Computed values

formula; symmetry; case; theory; remark; volume [Å³ per atom]
tetragonal Pt₂InGa; No. 123; -; HSE12s; -; 16.2
MnCoNi4; Pmm2; at 10 GPa; HSE06; doubtful: the cell isn't fully relaxed; 11.1
trigonal Ga₃AlN₃As; No. 156; -; PBEsol; -; 13.6
CoCN2; P63/mmc; -3% biaxial strain in the (0001) plane; rMS-RPBEl; -; 8.7
Cu2InGaSe2Te2; C2; -3% biaxial strain in the (001) plane; PBEsol; -; 24.5
tetragonal Pt₄Zn; No. 87; -; optB86b-vdW; -; 15.1
monoclinic KMgCuS₂; No. 13; under an applied pressure of 3 GPa; HISS; -; 21.4
rhombohedral CsCd₂BO₃Cl₂; No. 155; -; r2SCAN; -; 27.0